Simulation summary

According to PBEsol, the (010) surface of In3GaAlP5 (Imm2) (8.1 Å film) has an electron affinity of 4.17 eV.

According to LDA, rock salt silver(I) chloride(001) surface (Fm-3m, #225) (11.2 Å film) has an electron affinity of 5.21 eV. As measured, AgCl (Fm-3m) has an electron affinity of 3 eV.

According to PBEsol, SnSi2Ge3(010) surface (Imm2, #44) (18.2 Å film, hydrogen-capped) has an electron affinity of 3.72 eV.

According to PBEsol, the (11-20) surface of AuInTe2 (P3m1) (4.5 Å film) has an electron affinity of 3.89 eV.

According to LDA, a two-dimensional structure of SnAsSe3 (R-3, #148) (1 layer) has an electron affinity of 4.71 eV.

According to HSE06@PBE, a sheet of 6H-PbI2 (P3m1) (1 layer) has an electron affinity of 3.53 eV.

At the PBE level, the (11-20) face of KLuS2 (potassium lutetium sulfide) (R-3m, #166) (6.0 Å film) shows an electron affinity of 2.38 eV.

According to PBE, the (100) face of MgTa2O6 (magnesium ditantalate) (P42/mnm, #136) (9.5 Å film) has an electron affinity of 4.80 eV.

At the revPBE level, ordered Sn0.5Ge0.5Te(010) surface (Cm, #8) (10.7 Å film) shows an electron affinity of 3.90 eV.

At the PBE level, the (010) face of Si2N2O (disilicon dinitride oxide) (Cmc21, #36) (8.3 Å film) shows an electron affinity of 3.62 eV.

According to LDA, ordered Sc0.5Al0.5N(110) surface (P4/mmm, #123) (15.0 Å film) has an electron affinity of 2.91 eV.

At the PBE level, β-trisilicon tetranitride(0001) surface (7.3 Å film) shows an electron affinity of 3.85 eV. In experiments on Si3N4 (amorphous), the electron affinity is 2 eV.

At the r2SCAN level, HfSi2C3(110) surface (Cmc21, #36) (9.9 Å film) shows an electron affinity of 2.74 eV.

At the PBEsol level, the (010) face of Cs2Te (caesium telluride) (Pnma, #62) (8.6 Å film) shows an electron affinity of 1.70 eV. Experimentally, Cs2Te (Pnma) has an electron affinity of 0.2 eV.

At the PBE level, a two-dimensional structure of InBr3 (indium tribromide) shows an electron affinity of 4.50 eV.

According to r2SCAN, In3P2Sb(010) surface (Imm2, #44) (12.9 Å film) has an electron affinity of 4.03 eV.

At the PBEsol level, PdSeS(100) surface (Pca21, #29) (5.8 Å film) shows an electron affinity of 4.66 eV.

At the revTPSS level, KMgAs(11-20) surface (P63mc, #186) (8.9 Å film) shows an electron affinity of 1.85 eV.

At the LDA level, a two-dimensional structure of MoSSe (P63mc, #186) (3 layers) (remark: doubtful) shows an electron affinity of 3.65 eV.

According to r2SCAN, α-germanium monotelluride(11-20) surface (R3m, #160) (16.9 Å film) has an electron affinity of 4.09 eV. Experimentally, GeTe (R3m) has an electron affinity of 4.2 eV (2e+20 carriers per cm³, from Al-Al2O3-GeTe junction, tunnelling).

According to PBE+D3, ZnSnCTe(11-20) surface (R3m, #160) (7.6 Å film) has an electron affinity of 4.31 eV.

At the HSEsol level, the (10-10) surface of w-BN (P63mc) (11.0 Å film) shows an electron affinity of 2.08 eV. Experimentally, BN (cubic, F-43m) has an electron affinity of -0.3 eV.

According to LDA, a two-dimensional structure of SnBeS2 (Cm, #8) (2 layers) (remark: doubtful) has an electron affinity of 4.74 eV.

At the PBEsol level, vacancy-ordered double perovskite cesium tin(IV) bromide(111) surface (6.2 Å film) shows an electron affinity of 4.53 eV.

At the LDA level, a two-dimensional structure of ordered GaSe0.5S0.5 (P3m1, #156) (1 layer) (remark: doubtful) shows an electron affinity of 4.19 eV.

At the PBEsol level, InTaS2Se2(001) surface (P21/c, #14) (6.3 Å film) shows an electron affinity of 4.87 eV.

According to PBE, BeZn2S2Se(010) surface (Imm2, #44) (16.7 Å film) has an electron affinity of 3.19 eV.

According to HSE06@PBE, the (110) surface of CdHgS2 (Pmn21) (14.6 Å film) has an electron affinity of 4.65 eV.

According to PBE, InScAl2O6(001) surface (P21/c, #14) (7.7 Å film) has an electron affinity of 4.59 eV.

At the PBE level, 2H-gallium(III) phosphide(10-10) surface (16.8 Å film) shows an electron affinity of 3.81 eV. Measurements on GaP (cubic, F-43m) find an electron affinity of 4 eV.

According to HSE06@PBE, θ-aluminium oxide(100) surface (17.4 Å film) has an electron affinity of 1.92 eV. Experiment gives Al2O3 (phase not stated) an electron affinity of 1.35 eV.

According to PBEsol, a V_S (q = 0) center (next to 5 Bi and 1 Sb) in a sheet of Bi3SbS3Te3 (20-atom cell) (remark: doubtful) has an electron affinity of 4.56 eV.